Calculated properties

[r²SCAN] Ga2Al5As4Bi3 (R3m), on the lattice of Ga2Al5P4Bi3: bulk elastic modulus = 76 GPa
[MACE-MPA-0+D3(BJ) (machine-learned potential)] SnS2 (P42/nmc): bulk elastic modulus = 29 GPa; vs experiment: SnS2 (berndtite, P-3m1): bulk modulus 29 GPa (single crystal, linear P-V fit to 5 GPa, static compression)
[PET-MAD-S 1.6 (machine-learned potential)] Rb2NaBi (P63/mmc), on the lattice of K2NaBi: bulk elastic modulus = 17 GPa
[MACE-MPA-0 (machine-learned potential)] Al2 Co5 Mo1 (R-3m, No. 166): bulk elastic modulus = 216 GPa
[EAM (force field)] Ag1 Al5 Ni2 (P2, No. 3): bulk elastic modulus = 109 GPa
[rVV10] Se5 Ta1 Te3 W3 (P3m1, No. 156): bulk elastic modulus = 42 GPa
[HSE06] H6 K2 Ni1 Pd1 (P-3m1, No. 164): bulk elastic modulus = 28 GPa
[SevenNet-0 (machine-learned potential)] As1 Ba1 Rb1 (P-62m, No. 189), at the lattice parameters of KBaAs: bulk elastic modulus = 27 GPa